Computed values

| Compound | System | Theory | Density of states within about 0.2 eV of the Fermi level [states/eV per atom] | Mean Fermi velocity [10⁵ m/s] | Drude plasma energy (mean over directions) [eV] | Drude plasma energy (in the basal plane) [eV] | Drude plasma energy (along c) [eV] | Resistivity times mean free path, ρλ (mean over directions) [10⁻¹⁶ Ω m²] |
|---|---|---|---|---|---|---|---|---|
| alpha-Ca | under biaxial strain of -3% in the (001) plane | PBE+D3(BJ) | 1.253 | 3.478 | 3.851 | 3.868 | 3.818 | 12.44 |